HSE06-D3(BJ)//r2SCAN+rVV10 predicts that the reaction OH* + H2O2 → OOH* + H2O (surface group's replacement) on hydroxylated monoclinic HfO2(-111), with 2.3 terminal OH and 2.3 bridging OH per nm² (1.31 nm² cell) (remark: not checked against measurements; the reference surface relaxed to a lower form; the surface rearranged as it relaxed) has a reaction energy with reactants and products at infinite separation of -0.13 eV, a reaction energy ΔE at the best site sampled, with reactants and products at infinite separation of -0.30 eV, an energy change on going from infinitely separated reactants to surface-bound products, before any desorb of -1.20 eV and a desorption energy E_des of the gaseous product of 1.07 eV.
GGA-PBEsol predicts that the band of the O-H stretch of hydrogen-bonded OH bonded to Si (the higher in wavenumber of 2 such; 2 modes per cell) at the reacting site before the step O-H* + HfCl4 → O-HfCl3* + HCl on α-quartz SiO2(0001) surface with 9.7 geminal silanols/nm² (1.4 nm² cell) (remark: not checked against measurements) has an IR intensity per cell with the field normal to the surface of 0.0 km/mol.